Calculated properties

Q: What does r2SCAN give for Ti2V2Si3Hf (Pmmm)?
A: The mass density is 6.470 g/cm^3, the avg. NN distance r$_{NN}$ is 2.585 Å, the a is 3.527 Å, the cell length b is 4.197 Å, the unit-cell edge length c is 7.982 Å and the mean Hf-site bond distance (CN = 12) is 2.855 Å.